LDA predicts that intermetallic Zr2Rh [I4/mcm] (remark: doubtful: it includes the strain energy of another functional's geometry) has an E_f of -0.6 eV atom⁻¹.
PBEsol gives Sn3SiC4 [P-43m] an E_f of 0.6 eV atom⁻¹.
PBEsol+D3(BJ) predicts that BaSeS [Cc] (remark: doubtful: it includes the strain energy of another functional's geometry) has an E_f of -1.5 eV atom⁻¹.
LDA gives Sc6In2CN [Fm-3m] (remark: doubtful: it includes the strain energy of another functional's geometry) an E_f of -1.0 eV atom⁻¹.